Calculated properties

With r²SCAN+rVV10 shifted to the HSE06 gap, we obtain for α-PbSnF$_4$ [P4/nmm] a refractive index n (λ → ∞) of 1.93, an ε$_∞$ of 3.71, a refractive index at a wavelength of 589 nm of 1.99, a zero-frequency electronic birefringence Δn(0) of 0.076, a refractive-index anisotropy at 589 nm of 0.094 and an Abbe value of 21.
With r²SCAN+U, we obtain for O9 Ti2 V4 [P$\bar{3}$c1] a m$_n$* parallel to the (001) plane of 32 m0 and an electron effective mass along c of 3.9 m0.
Calculations on Cl6 Na1 Np1 [C2/m] with r²SCAN+rVV10 yield a μ_0M_s of 0.10 T.
Calculations on CsRbSiO3 [C2/m] with r²SCAN shifted to the HSE06 gap yield a direct optical absorption onset E$_{onset}$ at 1 μm⁻¹ of 6.58 eV, a calculated onset–gap separation (E$_{onset}$ − E$_{gap}$) of 1.00 eV, a direct optical absorption onset E$_{onset}$ at 10 μm⁻¹ of 7.14 eV, an α at 589 nm (direct transitions only) of 0.00 per μm and a maximum theoretical PV efficiency for a 0.5-micrometer-thick absorber (direct absorption only) of 0.0 %.
With r²SCAN, we obtain for Au3 Pd4 Sc2 [C2/m] a 400–700 nm absorption cross section per volume of a sphere in water in the small-particle limit of 13 μm²/μm³ and a 700–1350 nm absorption cross section per volume of a sphere in water in the small-particle limit of 5.9 μm²/μm³.
Calculations on Ag2CuMnO4 [P2/m] with r²SCAN+U yield a C$_{46}$ of 0.3 GPa.
With r²SCAN+rVV10, we obtain for C$_{13}$H$_4$O$_2$S$_5$ [P$\bar{1}$] an average C Bader charge of 0.02 e, an average H Bader charge of 0.09 e, an average O Bader charge of -1.15 e and an average S Bader charge of 0.32 e.
Calculations on SrAg2InGa [Imm2] with r²SCAN yield an enthalpy of formation of -0.34 eV/atom.
Calculations on d-type KCuF$_3$ with r²SCAN shifted to the HSE06 gap yield a refractive index n (λ → ∞) of 1.65, an ε$_∞$ of 2.71, a refractive index at a wavelength of 589 nm of 1.69, a zero-frequency electronic birefringence Δn(0) of 0.028, a refractive-index anisotropy at 589 nm of 0.045 and an Abbe value of 17.
Calculations on Br8 Ca1 Sn2 Sr1 [P2/m] with r²SCAN+rVV10 yield a m$_e$* along b of 0.29 m0, an effective electron mass at 7° to the c direction of 0.97 m0 and a m$_e$* (7° from a*) of 9.7 m0.
Calculations on S2 Si1 Te3 Y6 [C2/m] with r²SCAN+rVV10 yield a CIELAB lightness L* of 62, a CIELAB a* (+ red, − green) of 2, a b* of 4 and a C* (CIELAB color) of 5.
With r²SCAN, we obtain for HfTi4Nb2 [R-3m] (remark: metallic, and in good metals electrons carry most of the heat) a K/G of 4.63, a longitudinal wave velocity of 4.55 km s⁻¹, a transverse elastic wave velocity v$_t$ of 1.86 km s⁻¹, an average speed of sound of 2.11 km s⁻¹, a Θ$_D$ of 238 K and a κ$_L$,min of 0.66 W/m·K.
With r²SCAN, we obtain for GdMn2Ge2 [I4/mmm] a 400–700 nm absorption cross section per volume of a sphere in water in the small-particle limit of 12 μm²/μm³ and a 700–1350 nm absorption cross section per volume of a sphere in water in the small-particle limit of 5.3 μm²/μm³.
With r²SCAN, we obtain for ScIr4Zn8 [I4/mmm] a 400–700 nm absorption cross section per volume of a sphere in water in the small-particle limit of 21 μm²/μm³ and a 700–1350 nm absorption cross section per volume of a sphere in water in the small-particle limit of 6.9 μm²/μm³.
Calculations on Ca1 Y3 Zn2 [P4/mmm] with r²SCAN yield a μ_0M_s of 0.082 T and a spin polarization at E$_F$ of 22 %.
Calculations on C2 O6 Th1 [C2/c] with r²SCAN yield a ΔE(VB1–VB2) of 0.00 eV.
With r²SCAN, we obtain for Al3 Cu1 Pd1 [Cmc2$_1$] a worst-axis resistivity scaling figure of merit ρ$_0$ × λ of 41.3 ×10⁻¹⁶ Ω m².
With r²SCAN, we obtain for Ag4 Al1 Ga3 La2 [P$\bar{4}$m2] an ε$_1$ at 633 nm of -7.9 and an imaginary part of the relative permittivity at 633 nm of 16.
With r²SCAN, we obtain for Ca2 In1 S4 [P$\bar{1}$] a volume per atom of 23.6 Å³/atom.
With r²SCAN, we obtain for Al1 Ir2 Ti1 Y1 [I$\bar{4}$m2] a PDOS(E$_F$) of yttrium 4d orbitals per eV per atom of Y of 0.71, a PDOS(E$_F$) of titanium 3d orbitals per eV per atom of Ti of 0.96, a PDOS(E$_F$) of iridium 5d orbitals per eV per atom of Ir of 0.33 and a PDOS(E$_F$) of aluminum 3p orbitals per eV per atom of Al of 0.64.
Calculations on Ca4 Ce3 N8 Pu1 [R$\bar{3}$m] with r²SCAN yield a closest Pu–N contact distance of 2.38 Å, a closest Ce–N contact distance of 2.41 Å and a closest Ca–N contact distance of 2.58 Å.
Calculations on Gd2 Mo1 O6 [I$\bar{4}$2m] with r²SCAN shifted to the HSE06 gap yield a direct optical absorption onset E$_{onset}$ at 1 μm⁻¹ of 5.23 eV, a calculated onset–gap separation (E$_{onset}$ − E$_{gap}$) of 0.29 eV, a direct optical absorption onset E$_{onset}$ at 10 μm⁻¹ of 5.31 eV, an α at 589 nm (direct transitions only) of 0.00 per μm and a maximum theoretical PV efficiency for a 0.5-micrometer-thick absorber (direct absorption only) of 0.0 %.
With r²SCAN+rVV10, we obtain for Ni1 Rb2 S4 W1 [Fddd] a S NQCC (absolute value) of 5.05 MHz and a highest nuclear quadrupole resonance frequency of sulfur of 2.64 MHz.
With r²SCAN, we obtain for As2 Pd2 Sr1 [P4/mmm] a strontium electric field gradient (V$_{zz}$) of -1.73 ×10²¹ V/m², an EFG asymmetry parameter η at the Sr site of 0.00, a Sr NQCC (absolute value) of 12.8 MHz, a highest nuclear quadrupole resonance frequency of strontium of 2.13 MHz, an arsenic electric field gradient (V$_{zz}$) of 16.5 ×10²¹ V/m² and an EFG asymmetry parameter η at the As site of 0.00.
With r²SCAN, we obtain for As1 C1 Hf1 Ta1 [P$\bar{3}$m1] a compression modulus of 206 GPa.
Calculations on Cu4 Ga2 Hf3 [P$\bar{6}$2m] with r²SCAN yield a C$_{11}$ of 224 GPa, a C$_{12}$ of 77.3 GPa, a C$_{13}$ of 134 GPa, a C$_{33}$ of 179 GPa and a C$_{44}$ of 104 GPa.
With r²SCAN, we obtain for Au1 Pt1 Y1 [I4mm] a worst-axis resistivity scaling figure of merit ρ$_0$ × λ of 21.3 ×10⁻¹⁶ Ω m².
Calculations on Al3 Sc1 Ti2 [Imma] with r²SCAN yield a C$_{44}$ of 105 GPa, a C$_{55}$ of 72.5 GPa and a C$_{66}$ of 107 GPa.
With r²SCAN, we obtain for O6 Rh1 Sr2 Te1 [C2/m] a mean Bader basin volume V$_{Bader}$ of Sr of 16.3 Å³, a mean Bader basin volume V$_{Bader}$ of Rh of 17.3 Å³, a mean Bader basin volume V$_{Bader}$ of Te of 8.9 Å³ and a mean Bader basin volume V$_{Bader}$ of O of 13.2 Å³.
With r²SCAN, we obtain for Ca1 O6 Ti1 W1 [P$\bar{3}$1c] an E$_{hull}$ of 52 meV atom⁻¹, a cohesion energy of 6.50 eV/atom, a crystal density of 5.38 g/cm3 and a formation enthalpy with spin-orbit coupling of -2.968 eV/atom.
With r²SCAN+U, we obtain for GdCrVO6 [Cc] a 3d-projected electron count per V site in the occupied bands of 2.8, an occupied V 3d band center relative to the valence band maximum of -4.38 eV, a 2p-projected electron count per O site in the occupied bands of 4.8 and an occupied O 2p band center relative to the valence band maximum of -3.18 eV.
Calculations on Ag9 Ba3 Ga2 [Immm] with r²SCAN yield a PDOS(E$_F$) of barium 5d orbitals per eV per atom of Ba of 0.68, a PDOS(E$_F$) of silver 4d orbitals per eV per atom of Ag of 0.044, a PDOS(E$_F$) of gallium 4s orbitals per eV per atom of Ga of 0.061 and a PDOS(E$_F$) of gallium 4p orbitals per eV per atom of Ga of 1.00.